First-principles data

Within HSE, the F-decorated O vacancy close to the interface of Al2O3 on Si(001) (0.2 Å into the amorphous Al2O3 from interface 1, the upper (001) face of Si against Al2O3) (remark: one site in one model; not checked against measurements) is found to have an energy of passivation with F2 molecules as the source or sink of atoms (EF midway between the Si VBM and CBM, negative if exothermic) of -3.33 eV and a reaction energy ΔE of defect + HF → passivated defect + 1/2 H2 (Fermi level at Si midgap, negative when exothermic) of -0.42 eV.
Within transition-state theory on HSE06-D3(BJ)//r2SCAN+rVV10, (2,4-dimethylpentadienyl)(ethylcyclopentadienyl)ruthenium adsorbed on a full inhibitor layer of acetylacetone (enol) (bound by Hacac + NH2* → C5H7O2* + NH3; 3.4 per nm²) on amorphous Si3N4 with 4.3×10¹⁴ cm⁻² NH2 and 4.3×10¹⁴ cm⁻² NH (simulation cell cross-section 1.16 nm²) (remark: not checked against measurements; one patch of a glass that a learned potential made; the slab has a lower form; with estimated vibrations) is found to have an Arrhenius desorption activation energy of the intact molecule at 250 °C of 0.63 eV, a log10(k_des/s⁻¹) for molecular desorption at 150 °C of 11.3 and a log10(k_des/s⁻¹) for molecular desorption at 250 °C of 12.8.
the reaction Ir(MeCp)(chd)(g) + 3/16 chd(g) → Ir(s) + cyclo[C(CH2)CHCHCHCH](g) + C6H6(g) + 9/8 CH4(g) (chd: 1,3-cyclohexadiene) was studied in optB88-vdW//rev-vdW-DF2 (remark: this method missed its lab check, putting depositions too far uphill), where its ΔE_rxn (electronic) equals -0.76 eV, its ΔrG at 200 °C, pi = 1 bar for every gas equals -2.35 eV, its ΔrG at 300 °C, pi = 1 bar for every gas equals -2.65 eV and its ΔrG at 400 °C, pi = 1 bar for every gas equals -2.95 eV.
a free-standing (10-10) film of 6 cation layers cut from wurtzite (P63mc) AlN (in-plane lattice relaxed, with areas as cut, bare) was studied in one-shot HSE06 on r2SCAN+rVV10 orbitals and geometries (remark: this method missed its lab check; the k-mesh can miss a band edge), where its ionisation potential from the bulk valence band maximum averaged over the two faces equals 6.84 eV.
BMe3 adsorbed on bare Ge(100), with buckled dimers (p(2×2)) (non-dissociative adsorption, θ = 0.78 nm⁻²) was studied in r2SCAN+rVV10 (remark: this method missed its lab check), where its ΔE_ads (negative means binding) equals -0.48 eV.
aqueous-phase Si–O bond scission in the SiO2 model cluster SiF3-OSiH3 by H2O with the assistance of H2PO4⁻ (3 additional explicit H₂O, etchant at 1 mol L⁻¹, associative reaction path) was studied in r2SCAN-D4/SMD//B3LYP-D4 (remark: this method missed its lab check), where its ΔG of the reactant complex vs. separated reactants (25 °C) equals 18.9 kJ/mol, its relative Gibbs energy of TS1 (Si-O formation, 25 °C, separated reactants taken as zero) equals 28.9 kJ/mol, its free energy of intermediate 1 (adduct) at 25 °C with respect to the separated reactants equals -5.9 kJ/mol, its Gibbs free energy of the second intermediate (adduct) relative to the separated reactants at 25 °C equals -18.1 kJ/mol, its ΔG(separated reactants → adduct IM3) at 25 °C equals 9.2 kJ/mol and its ΔG_TS4 relative to the sum of the isolated reactants (Si-O scission, T = 25 °C) equals 27.5 kJ/mol.
one Au atom on free-standing monolayer h-BN with a four-atom hole (one N and its three neighbours) whose 6 rim atoms are replaced by O was studied in RPBE on r2SCAN+rVV10 geometries (remark: not checked against measurements), where its out-of-plane migration barrier through the layer from the landing site equals 1.59 eV.
the gas-phase DEA reaction e⁻ + CuS → Cu + S⁻ was studied in PBE0-D3(BJ)//ωB97X-D3(BJ) (remark: not checked against measurements), where its minimum energy thermochemically required for the reaction at 0 K equals 0.81 eV.
Within r2SCAN + Landauer transport, the Σ77 (645)[11-2] symmetric tilt grain boundary in fcc Al (remark: this method missed its lab check) is found to have an area-normalized resistance of 0.349 fΩ m², an average reflection probability R of 32.8 % and a specific Landauer conductance (per unit area) of 0.9385 ×10¹⁵ S/m².
Ca2Pd2Ga (C2/c) (structure optimized with r2SCAN, axes chosen so that a > c > b) was studied in r2SCAN + spin-orbit coupling + Boltzmann transport with a constant relaxation time (remark: the same calculation in r2SCAN missed its lab check on Hall coefficients for a constant mean free path; the mean Hall coefficient's sign depends on the scattering that is assumed; so anisotropic that a polycrystal's value can lie far from the mean), where its 295 K ordinary Hall coeff. (low field, avg. over directions, − for electrons, + for holes) equals -3.33 ×10⁻¹⁰ m³/C.
Within RPBE, an ordered substitutional alloy with Sc occupying 1/8 of the Ga sites in GaAs (F-43m) (neutral Ga7ScAs8 supercell, space group F-43m, uniaxial tension along [111], all other stress components relaxed) is found to have a true tensile stress σ at ε = 1% of 0.87 GPa, a true tensile stress σ at ε = 2.5% of 2.14 GPa, a true tensile stress σ at ε = 5% of 4.12 GPa, a true tensile stress σ at ε = 7.5% of 5.84 GPa, a true tensile stress σ at ε = 10% of 7.17 GPa and a true tensile stress σ at ε = 12.5% of 7.83 GPa.
Within B2GP-PLYP-D3(BJ)//ωB97X-D3(BJ), the gas-phase dissociative electron attachment e⁻ + Ru(chd)(CO)3 → Ru(CO)3⁻ + chd (chd: 1,3-cyclohexadiene) (remark: not checked against measurements) is found to have a minimum energy thermochemically required for the reaction at 0 K of 1.01 eV.
Within r²SCAN, interstitial O in non-crystalline Ga-Zn oxide of metal ratio Ga:Zn = 1:5 (mean across sites, EF at CBM, reservoir ½O2) (remark: a learned potential made the glass; not checked against measurements, and a related check on crystals missed) is found to have a charged-state formation energy (q = 0) of 0.64 eV and a charged-state formation energy (q = -2) of -1.21 eV.
Within HISS, a complex of a P-on-C substitution and a Si monovacancy in 4H-SiC (Si_h–C_k site pair, total magnetization 1 μ_B (q = 0) and 0 μ_B (q = -1)) (remark: the same atoms are lower as another defect; the spin is unsure; it has rearranged away from the named sites; one charge would lose its carrier to a band; such values missed their lab check) is found to have a vertical photoionisation energy for electron release from charge state -1 of 2.16 eV and an Eem^vert (h⁺ capture, initial q = -1) of 1.52 eV.
the decomposition of chemisorbed or physisorbed CH2C to surface-bound CHC and H on N/Ti-terminated TiN(100) was studied in harmonic transition-state theory on r2SCAN+rVV10//rev-vdW-DF2 (remark: the same calculation in rev-vdW-DF2 missed its lab check on barriers), where its lg(k_fwd/s⁻¹) at 200 °C equals -0.4, its lg(k_fwd/s⁻¹) at 300 °C equals 2.1, its lg(k_fwd/s⁻¹) at 400 °C equals 3.9 and its log10 of the reverse reaction rate per site in s⁻¹ at unit coverages and 300 °C equals 6.3.
the F–Fe pair (neutral atoms, isolated) (energy: CM frame, scattering: classical, potential: repulsive part, state: lowest found) was studied in scalar-relativistic LDA (remark: not checked against measurements), where its cross section for momentum transfer at an energy of 100 eV equals 2.14 Å², its cross section for momentum transfer at an energy of 300 eV equals 1.23 Å², its cross section for momentum transfer at an energy of 1000 eV equals 0.617 Å² and its cross section for momentum transfer at an energy of 3000 eV equals 0.276 Å².
Within RPBE//r2SCAN+rVV10, the reaction SiH4(g) + Cl* → SiH3* + HCl(g) (exchange with a surface group; the two bonds swap partners) at a surface Si atom on Cl-terminated Si(001)-(2×1) (periodic surface cell, 2.36 nm²) (remark: not checked against measurements; includes a rearrangement after desorption; other bonds change too) is found to have a ΔE‡_overall, largest rise from any state to a subsequent one, desorption step included of 2.63 eV.
A surface Si atom (bonded to 4 O; 0.6 Å below the surface's top heavy atom; one of 14 alike) of bare α-quartz SiO2(0001), closed by siloxane bridges was studied in r2SCAN+rVV10, where its smallest bond length d(Si–O) equals 1.60 Å and its largest bond length d(Si–O) equals 1.62 Å.
Within RPBE//r2SCAN+rVV10, the reaction MoO2Cl2 → MoOCl2* + O* on pristine (100) surface of TiC (simulation cell cross-section 1.21 nm²) (remark: not checked against measurements; a structure isn't fully relaxed) is found to have a reaction energy from the separated reactants to the adsorbed products of -0.28 eV.
A C atom (in C6H16HfN2; bonded to 3 H and N; C-N 1.47 Å) of the adsorbed product of the step O-H* + O-Hf(NEtMe)3* → (O)2Hf(NEtMe)2* + HNEtMe (earlier: Hf(NEtMe)4 binds at O-H and loses NEtMe as HNEtMe) on hydroxylated monoclinic HfO2(-111), with 2.3 terminal OH and 2.3 bridging OH per nm² (coverage 0.76 per nm²) was studied in r2SCAN ΔSCF on r2SCAN+rVV10 geometries (remark: not checked against measurements; the product may have lower forms), where its EB(C 1s) − EB(C 1s of C bonded to 3 H and one N in gaseous TEMAH) equals -0.95 eV, its C 1s binding energy shift excluding final-state screening, with respect to C bonded to 3 H and N in gas-phase TEMAHf equals 0.00 eV and its screening contribution to the C 1s binding energy shift with respect to C bound to 3 H and N in gaseous TEMAH equals -0.95 eV.
Within optB86b-vdW, a parallel bilayer of GaSe-type AlS on H-MoTe2 in AbA BccB stacking (sites labeled bottom to top, uppercase for anions and lowercase for cations, strained to the same lattice parameter) (remark: not checked against measurements) is found to have an electrostatic potential step Δφ across the slab (vacuum above minus below) of 58.8 mV, an interlayer shear mode of rigid layers of 18.7 cm^-1 and a layer-breathing mode (LBM) frequency for rigid layers of 33.1 cm^-1.
SiIOH* dissociation to OH* and SiI* on the silicon-terminated hexagonal MoSi2(10-11) surface was studied in r2SCAN+rVV10//rev-vdW-DF2 (remark: not checked against measurements), where its energy change of the surface reaction, each species adsorbed on its own equals -0.37 eV.
Within scalar-relativistic MP2, the Y–In pair (neutral atoms, isolated) (pair energy minus the sum of the isolated-atom energies, lowest state found) (remark: not checked against measurements) is found to have an E_int at R = 1.5 Å of 31.98 eV, an E_int at R = 1.6 Å of 22.01 eV, an E_int at R = 1.8 Å of 10.38 eV and an E_int at R = 2 Å of 4.780 eV.
Within scalar-relativistic r2SCAN, the Cl–W pair (neutral atoms, isolated) (lowest-energy state found, zero impact parameter, as a function of c.m. collision energy) (remark: not checked against measurements; lacks spin-orbit coupling, which matters here) is found to have a r_min(E = 1 eV) of 1.729 Å, a r_min(E = 3 eV) of 1.667 Å, a r_min(E = 10 eV) of 1.525 Å, a r_min(E = 30 eV) of 1.323 Å and a r_min(E = 100 eV) of 1.061 Å.